Within DFT-PBEsol, Ba₅OSe₄ in Immm, No. 71 is found to have an electron effective mass m* of 0.55 m_e.
Within SevenNet-0+D3(BJ) (machine-learned potential), In₂CaO₄ in Fd3̄m, No. 227 is found to have a ΔHf of -2.12 eV per atom.
Within SevenNet-0 (machine-learned potential), ordered Hf₀.₅Ti₁.₅GaN in P3m1, No. 156 is found to have an elastic constant C44 of 50.25 GPa, a νH of 0.344, a longitudinal sound speed in the polycrystalline material of 5.528 km s⁻¹, a vt (polycrystal) of 2.698 km s⁻¹ and an elastic Debye temperature θD of 375.5 K.
Within DFT (LDA), Zr₂Hf₂P in P3̄m1, No. 164 is found to have a density of states N(E) averaged over approximately EF ± 0.2 eV of 0.849 states/eV per atom.